Q: What does r2SCAN meta-GGA give for AcPdIrO₆ [P-31c, #163]?
A: The nearest neighbours (Ir–O) is 1.96 Å, the nearest neighbours (Pd–O) is 2.00 Å and the nearest neighbours (Ac–O) is 2.52 Å.

Task: estimate the r²SCAN shifted to the HSE06 gap result for Y₃ScS₆ [Pnnm, #58].
Answer: refractive index at long wavelengths 2.65, electronic permittivity 7.05, refractive index at 589 nm 2.88, birefringence at long wavelengths 0.056, birefringence at 589 nm 0.052 and onset of direct absorption at 1 per μm 1.95 eV